Computed values

* (101) face of alpha-cristobalite SiO₂ carrying 4.9 hydroxyls per square nanometre as single silanols, C atom (in C6H16HfN2; bonded to 2 H, N and C; one of 2 alike) of the adsorbed product of the step O-Hf(NEtMe)3* + H → O-Hf(NEtMe)2* + HNEtMe (earlier: Hf(NEtMe)4 binds at O-H and loses NEtMe as HNEtMe), coverage 0.61 per nm²: HSE06 ΔSCF on r²SCAN+rVV10 geometries (remark: not checked against measurements; the product may have lower forms) core-level C 1s binding-energy shift (relative to C bonded to 2 H, N and C in gaseous Hf(NEtMe)4) 0.00 eV
* pristine Mo(110), C atom (in C6H18HfN3; bonded to 3 H and N; C-N 1.47 Å; one of 5 alike) of the adsorbed product of the step Hf(NMe2)4 → Hf(NMe2)3* + NMe2*, coverage 0.89 per nm²: PBEsol ΔSCF on r²SCAN+rVV10 geometries (remark: not checked against measurements; the product may have lower forms) core-level C 1s binding-energy shift (relative to C bonded to 3 H and N in gaseous Hf(NMe2)4, after adding the adsorbate-free surface's work function) -0.70 eV
* clean Si(100)-p(2×2) with buckled dimers, C atom (bonded to 3 H and Si; one of 2 alike) of intact adsorbed SiMe2Cl2, coverage 0.85 per nm²: HSE06 ΔSCF on r²SCAN+rVV10 geometries (remark: not checked against measurements; at best metastable, as a reacted form is lower) core-level C 1s binding-energy shift (relative to C bonded to 3 H and Si in gaseous SiMe2Cl2) -0.66 eV
* amorphous HfO₂ with 6.7 OH groups/nm², C atom (bonded to 3 H and C) of intact adsorbed EtI, coverage 0.84 per nm²: HSE06 ΔSCF on r²SCAN+rVV10 geometries (remark: not checked against measurements; one small patch, and a learned potential made the glass) core-level C 1s binding-energy shift (relative to C bonded to 3 H and C in gaseous EtI) -1.18 eV
* bare α-Al2O3(0001), C atom (bonded to 3 H and Si; one of 3 alike) of intact adsorbed SiHMe3, coverage 0.73 per nm²: PBEsol ΔSCF on r²SCAN+rVV10 geometries (remark: not checked against measurements; at best metastable, as a reacted form is lower) core-level C 1s binding-energy shift (relative to C bonded to 3 H and Si in gaseous SiHMe3) -0.36 eV
* 4H-SiC (P6₃mc), niobium substitutional on silicon, 4H polytype, charge +1, on the Si site with 4 C at 1.88 to 1.89 Å, atom: C with 4 Si at 1.90 to 1.93 Å, 3.0 Å from the defect: r²SCAN ΔSCF (remark: such values missed their lab check) core-level C 1s binding-energy shift (relative to the same site in the perfect crystal) 0.59 eV, core-level C 1s binding-energy shift (relative to the mean over C's sites in the perfect crystal) 0.61 eV, initial-state part of the C 1s shift (relative to the same site in the perfect crystal) 0.69 eV, final-state (screening) part of the C 1s shift (relative to the same site in the perfect crystal) -0.10 eV
* bare Pt(111), C atom (in C5MoO5; bonded to O and Mo, and to Pt of the surface; one of 3 alike) of the adsorbed product of the step Mo(CO)6 → Mo(CO)5* + CO*, coverage 0.94 per nm²: RPBE ΔSCF on r²SCAN+rVV10 geometries (remark: not checked against measurements; the program warned about the relaxation's electronic state; the product may have lower forms) core-level C 1s binding-energy shift (relative to C bonded to O and Mo in gaseous hexacarbonylmolybdenum, after adding the adsorbate-free surface's work function) -2.19 eV
* clean C54-TiSi₂(001) slab, C atom (bonded to H and 2 C, and to Ti of the surface) of intact adsorbed HfCp(NMe2)3, coverage 0.64 per nm²: RPBE ΔSCF on r²SCAN+rVV10 geometries (remark: not checked against measurements; the thin slab distorts; the surface is metastable, as it has a lower form; partly dissociated, with a bond stretched by over 18%) core-level C 1s binding-energy shift (relative to C bonded to H, 2 C and Hf in gaseous HfCp(NMe2)3, after adding the adsorbate-free surface's work function) -1.97 eV
* bare MgO(100), C atom (bonded to 3 H and Al; one of 2 alike) of intact adsorbed AlMe3, coverage 0.71 per nm²: HSE06 ΔSCF on r²SCAN+rVV10 geometries (remark: not checked against measurements) core-level C 1s binding-energy shift (relative to C bonded to 3 H and Al in gaseous AlMe3) -1.69 eV
* clean a-InGaZnO₄ slab, C atom (bonded to 2 H, C and S) of intact adsorbed EtSH, coverage 0.86 per nm²: PBEsol ΔSCF on r²SCAN+rVV10 geometries (remark: not checked against measurements; one small patch, and a learned potential made the glass; at best metastable, as a reacted form is lower) core-level C 1s binding-energy shift (relative to C bonded to 2 H, C and S in gaseous EtSH) -0.34 eV
* pristine Ru(0001), C atom (in C12H13Ru; bonded to 2 H and 2 C; one of 2 alike) of reacted (benzene)(1,3-cyclohexadiene)ruthenium (split into C12H13Ru (on Ru) and H (on Ru)), coverage 0.99 per nm²: RPBE ΔSCF on r²SCAN+rVV10 geometries (remark: not checked against measurements; other products may be lower; the hole is probably overscreened in this small cell; a charge-transfer final state, so the main line may lie higher) core-level C 1s binding-energy shift (relative to C bonded to 2 H and 2 C in gaseous Ru(C6H6)(chd), after adding the adsorbate-free surface's work function) 0.19 eV
* pristine Ir(111), C atom (bonded to H and 2 C, and to Ir of the surface; one of 3 alike) of intact adsorbed pyridine, coverage 0.98 per nm²: PBEsol ΔSCF on r²SCAN+rVV10 geometries (remark: not checked against measurements) core-level C 1s binding-energy shift (relative to C bonded to H and 2 C in gaseous pyridine, 1.39 and 1.39 Å from its heavy neighbours, after adding the adsorbate-free surface's work function) -0.81 eV